Computed values

## (110)-oriented aluminum with 1.1 × 10¹⁴ oxygen atoms/cm² added to its bare surface, recoil ejection of AlO from the surface, 6.105 eV outward recoil normal to the surface applied to all of AlO including shared ligands, one trajectory, 6 Al-Al and 2 O-Al bonds to the surface, Al 0.43 Å below the highest atom, A = 0.90 nm², T = 0 K, fragment tracked as kicked atoms plus retained ligands, lost pieces excluded
r²SCAN molecular dynamics results
inward force on the departing fragment at 9.97 fs: 2.54 eV/Å
inward force on the departing fragment at 20.9 fs: 2.60 eV/Å
inward force on the departing fragment at 34.32 fs: 2.15 eV/Å
inward force on the departing fragment at 50.14 fs: -2.37 eV/Å
inward force on the departing fragment at 64.28 fs: 2.14 eV/Å
inward force on the departing fragment at 80.74 fs: 2.62 eV/Å

## amorphous HfO2 with 6.7 OH per nm², then modified (added HCl: 0.8 per nm²), recoil ejection of HfCl from the surface, simulated at 0 K in a 1.19 nm² cell, one trajectory: HfCl (6 Hf-O bonds to the surface, Hf 3.26 Å below the highest atom) kicked as a whole along the outward normal with 20.41 eV, the departing fragment being the kicked atoms plus any ligands held on them, less any that have broken away
r²SCAN molecular dynamics results
remark: may be off, as the trajectory didn't conserve energy well; a learned potential made the glass
inward force on the departing fragment at 125.8 fs: 3.05 eV/Å
inward force on the departing fragment at 154.3 fs: -2.16 eV/Å
inward force on the departing fragment at 182.8 fs: 1.55 eV/Å
inward force on the departing fragment at 212.8 fs: 2.91 eV/Å
inward force on the departing fragment at 245.8 fs: 4.67 eV/Å
inward force on the departing fragment at 283.3 fs: 4.84 eV/Å

## (111)-oriented copper with 1.5 × 10¹⁴ hydrogen atoms/cm² added to its bare surface, recoil ejection of Cu from the surface, kick along the outward normal to the Cu atom, which has 9 Cu-Cu and 1 Cu-H bonds to the surface and lies 0.96 Å below the highest atom, 0.66 nm² cell at 0 K, one trajectory after a recoil of 4.851 eV, the departing fragment being the kicked atoms with any ligands that hung on them, less any that have broken away
r²SCAN molecular dynamics results
inward force on the departing fragment at 13.99 fs: 0.91 eV/Å
inward force on the departing fragment at 27.19 fs: 1.30 eV/Å
inward force on the departing fragment at 42.59 fs: 1.68 eV/Å
inward force on the departing fragment at 60.19 fs: 1.84 eV/Å
inward force on the departing fragment at 82.19 fs: 1.58 eV/Å
inward force on the departing fragment at 108.59 fs: 0.99 eV/Å

## HCl-treated Si(111) (starting termination of one H per top Si, uptake of 2.6 HCl per nm²), recoil ejection of Cl from the surface, kick along the outward normal to the Cl atom, which has 1 Cl-Si bond to the surface and is outermost, 1.15 nm² cell at 0 K, one trajectory after a recoil of 3.997 eV, the departing fragment being the kicked atoms with any ligands that hung on them, less any that have broken away
r²SCAN molecular dynamics results
inward force on the departing fragment at 281.07 fs: 0.77 eV/Å